Crystal	Symmetry	Functional	Result
monoclinic Y$_{3}$NiIr	#12	r2SCAN meta-GGA	bare plasma frequency ω$_{pl}$ 2.51 eV; v$_{F}$,rms 2.60 ×10⁵ m/s; electrical resistivity times electron MFP 22.9 ×10⁻¹⁶ Ω m²; smallest intraband plasma frequency 1.89 eV; largest principal value of ω$_{p}$ 2.85 eV; ρ$_{0λ}$ along the best axis 16.9 ×10⁻¹⁶ Ω m²
Heusler ScCo$_{2}$Sn	-	r2SCAN meta-GGA	bare plasma frequency ω$_{pl}$ 3.78 eV; v$_{F}$,rms 5.66 ×10⁵ m/s; electrical resistivity times electron MFP 20.0 ×10⁻¹⁶ Ω m²
tetragonal Ca$_{6}$ZnGa	#139	r2SCAN meta-GGA	bare plasma frequency ω$_{pl}$ 3.29 eV; v$_{F}$,rms 4.66 ×10⁵ m/s; electrical resistivity times electron MFP 23.0 ×10⁻¹⁶ Ω m²; smallest intraband plasma frequency 2.71 eV; largest principal value of ω$_{p}$ 4.22 eV; ρ$_{0λ}$ along the best axis 14.8 ×10⁻¹⁶ Ω m²
monoclinic IrPt$_{2}$Zn$_{6}$	#12	r2SCAN meta-GGA	bare plasma frequency ω$_{pl}$ 5.97 eV; v$_{F}$,rms 9.13 ×10⁵ m/s; electrical resistivity times electron MFP 12.8 ×10⁻¹⁶ Ω m²; smallest intraband plasma frequency 4.89 eV; largest principal value of ω$_{p}$ 7.15 eV; ρ$_{0λ}$ along the best axis 9.14 ×10⁻¹⁶ Ω m²